Calculated properties

With v2-sregTM, we obtain for LuPdAl in Pnma, No. 62 a density of states within about 0.4 eV of the Fermi level of 0.472 states/eV per atom.

Calculations on Na2AgBiS4 in P4/n, No. 85 (ordered P-4 structure with 33% unlike-atom pairs) with PET-OMAD-S (machine-learned potential) yield a highest zone-centre vibration of the computed cell of 330.9 cm⁻¹.

With PBEsol, we obtain for WS3 in P-421m, No. 113 a density of states within about 0.4 eV of the Fermi level of 0.602 states/eV per atom.

Calculations on Co2RuNiCu3 in Amm2, No. 38 with PBEsol yield a density of states within about 0.4 eV of the Fermi level of 1.155 states/eV per atom, a spin polarisation near the Fermi level of -4.45 % and a largest spin moment on one atom of 1.435 μB.

With rev-vdW-DF2, we obtain for ScGa2BN4 in R3m, No. 160 (fixed ScAl2BN4 cell) a hole mass (harmonic mean over directions) of 0.699 m_e.

With r2SCAN, we obtain for Co2Cu3 in R-3m, No. 166 a density of states within about 0.2 eV of the Fermi level of 0.468 states/eV per atom, a spin polarisation near the Fermi level of -40.76 % and a largest spin moment on one atom of 1.886 μB.

Calculations on Nb6Cu7 in R-3m, No. 166 (fixed Nb6Pt7 cell) with HSE06 yield a density of states within about 0.4 eV of the Fermi level of 0.627 states/eV per atom, a spin polarisation near the Fermi level of -10.96 % and a largest spin moment on one atom of 1.235 μB.

With PBEsol, we obtain for Cu5Co3Ni6 in Cm, No. 8 a net magnetic moment of 0.54 μB per atom.

With PET-OMAD-S (machine-learned potential), we obtain for Zr5TaGe4 in P4/m (-2% biaxial strain in the (001) plane) an energy relative to the unstrained cell of 10.89 meV/atom and a mean in-plane stress, positive in tension of -4.896 GPa.

With BEEF-vdW, we obtain for Ca2MnN3 in P-1, No. 2 (remark: doubtful: it includes the strain energy of another functional's geometry) a formation energy of -0.83 eV per atom.

Calculations on Mg4Ag3 in I4/mmm, No. 139 with r2SCAN yield a formation energy of -0.19 eV per atom.

With LDA, we obtain for Al4CO4 in Cmc21, No. 36 (+0.5% uniaxial strain parallel to [001]) a mean electron effective mass of 0.40 electron masses.

Calculations on Zr3Pd2PtIn3 in P-62m, No. 189 with MACE-MPA-0 (machine-learned potential) yield a shear modulus (Hill average) of 38.83 GPa, a Young's modulus (Hill average) of 104.5 GPa, an elastic constant C11 of 182.9 GPa, an elastic constant C12 of 93.62 GPa, an elastic constant C13 of 95.79 GPa and an elastic constant C33 of 113.9 GPa.

Calculations on Sc2HfZr2Co2 in P1, No. 1 (+2% uniaxial strain parallel to [100]) with PBEsol (remark: doubtful: the average over energy may be far from the value at the Fermi level itself, and can even change the other way) yield a density of states within about 0.4 eV of the Fermi level of 1.133 states/eV per atom.

With HSE06, we obtain for LiLa2TaO6 in P21/c (+2.4% shear strain between [100] and [010]) a calculated band gap of 5.64 eV.

With r2SCAN, we obtain for Al3N2As in I-4m2, No. 119 (biaxially strained by -0.75% in the (001) plane) a density of states within about 0.2 eV of the Fermi level of 0.060 states/eV per atom, an energy relative to the unstrained cell of 0.810 meV/atom and a mean in-plane stress, positive in tension of -1.078 GPa.

With BEEF-vdW, we obtain for Fe2Co3Ge in P-3m1, No. 164 a volume of 11.8 Å³ per atom.

With LAK, we obtain for pyrochlore Lu2V2O7 in Fd-3m (at 8 GPa) a net magnetic moment of 0.18 μB per atom. As measured, Lu2V2O7 (pyrochlore, Fd-3m) at ambient pressure has a saturation moment per atom of 0.169 μB (4.2 K).

Calculations on Li2MnZrSe4 in P2/m, No. 10 ((001)-layered antiferromagnetic order) with SOGGA (remark: doubtful: it includes the strain energy of another functional's geometry) yield an energy relative to the ferromagnetic start of -1.72 meV per Mn atom.

Calculations on Mg2Hg6S5Se3 in P3m1, No. 156 with BEEF-vdW yield a calculated band gap of 0.00 eV.

With optB88-vdW, we obtain for Au2AgSn4 in R-3m, No. 166 (remark: doubtful: it includes the strain energy of another functional's geometry) a formation energy of -0.09 eV per atom.

Calculations on InAl4PSb4 in I-4 (at 1.5 GPa) with r2SCAN yield a calculated smallest direct gap of 1.777 eV.

Calculations on NiCo2Al3 in I4/mmm with PBEsol yield a transverse speed of sound in a polycrystal of 3.481 km/s and an elastic Debye temperature of 515.2 K.

Calculations on Ca4Ni4Si3Ge in R3, No. 146 with PBEsol yield a calculated band gap of 0.00 eV.

With HSE06, we obtain for MnCo4Te6 in R-3, No. 148 (biaxially strained by -3% in the (0001) plane) (remark: not the ground state; doubtful) a volume of 20.9 Å³ per atom.

With LDA, we obtain for CrFe4Rh in F-43m (+1.5% biaxial strain in the (001) plane) (remark: doubtful) a volume of 11.2 Å³ per atom.

Calculations on Hf2Ni3Cu3 in R32, No. 155 with r2SCAN yield a volume of 13.3 Å³ per atom.

Calculations on AgCu5 in P-62m, No. 189 with TM yield a formation energy of 0.08 eV per atom.

With PBEsol, we obtain for Mn2Rh3Ge in P-3m1, No. 164 (at a pressure of 9 GPa) a change in volume of -3.707 %.

With PBEsol, we obtain for K3LuH2F4 in C2/m, No. 12 a lowest optical phonon at the zone centre (negative if imaginary) of 61.94 cm⁻¹, a mean electronic relative permittivity of 2.350 and a long-wavelength refractive index (mean over directions) of 1.533.

Calculations on CdZrN2 in P3m1 with vdW-DF3-opt1 yield a formation energy of -0.92 eV per atom.

With PBEsol, we obtain for Al4SiO4 in Cmc21, No. 36 a calculated band gap of 2.68 eV.